RPA@r2SCAN run on Ir1 Mo1 Pt1 W1 in Pmmm, no. 47 finished: energy of formation = -0.29 eV per atom
r2SCAN run on HfVN2 in I41/amd (remark: not the ground state) finished: energy of formation = -1.58 eV per atom
WC run on Cu3 Ta1 in Pm3̄m, no. 221 finished: energy of formation = 0.38 eV per atom
rVV10 run on Sn2 Te6 Ti1 in P3̄1m, no. 162 (remark: doubtful: it relaxed to a cell whose proportions differ from the given one's by over 8%) finished: energy of formation = -0.25 eV per atom
optB88-vdW run on ordered Mg₀.₅Cd₀.₅Pt in I4/mmm, no. 139 finished: energy of formation = -0.63 eV per atom
r2SCAN+SOC run on N1 Rb1 S3 in R3m, no. 160 (remark: doubtful: it includes the strain energy of another functional's geometry) finished: energy of formation = -0.07 eV per atom
rMS-RPBEl run on ordered HgS₀.₂Se₀.₈ in R3m, no. 160 finished: energy of formation = -0.14 eV per atom
r2SCAN run on Cr1 Hf2 N1 in Immm, no. 71 (remark: doubtful: the run may have ended in a false, metastable or unconverged electronic or spin state) finished: energy of formation = -0.70 eV per atom